Computed values

According to DFT-r2SCAN, orthorhombic Ti₂TaAl in Cmcm, no. 63 has a DOS at EF with SOC of 0.65 per eV per atom and a cohesive energy with SOC of 5.37 eV/atom.
According to r2SCAN+rVV10 shifted to the HSE06 gap, orthorhombic CsK₂AgS₂ in Pnnm, no. 58 has a RI (long-wavelength limit) of 1.95, a high-frequency relative permittivity of 3.80, a n at 589 nm of 2.03, an optical birefringence (λ → ∞) of 0.155, a birefringence value (Δn) at λ = 589 nm of 0.187 and an Abbe no. of 15.
At the r2SCAN+U level, orthorhombic Sr₃CaMnTi₃O₁₂ in Pma2, no. 28 shows a total magnetic moment per atom of 0.00 μB per atom.
At the DFT-r2SCAN level, hexagonal perovskite Ba₃CaRu₂O₉ shows an average Ba Bader charge of 1.62 e, an average Ca Bader charge of 1.56 e, an average Ru Bader charge of 2.05 e and an average O Bader charge of -1.17 e.
According to DFT-r2SCAN, orthorhombic Ag₄F₃ in Amm2, no. 38 has a K0 of 71 GPa.
At the r2SCAN+U level, monoclinic Na₃InCr₂O₆ in C2/m, no. 12 shows a spontaneous magnetization of 0.53 T.
According to DFT-r2SCAN, tetragonal La₅ZnIn₄ in P4/mmm, no. 123 has a main component Vzz of the EFG tensor at Zn of 2.44 ×10²¹ V/m², an asymmetry parameter η of the Zn EFG tensor of 0.00, a Zn quadrupolar coupling constant CQ (absolute value) of 7.19 MHz and a highest pure quadrupole resonance frequency of zinc of 2.16 MHz.
According to DFT-r2SCAN, hexagonal YCo₃Si₂ in P6/mmm, no. 191 has an imaginary part of the dielectric constant due to interband transitions at 0.5 eV of 76, an imaginary part of the dielectric constant due to interband transitions at 0.75 eV of 30, an imaginary part of the dielectric constant due to interband transitions at 1 eV of 28, an imaginary part of the dielectric constant due to interband transitions at 1.25 eV of 20, an imaginary part of the dielectric constant due to interband transitions at 1.5 eV of 17 and an imaginary part of the dielectric constant due to interband transitions at 2 eV of 13.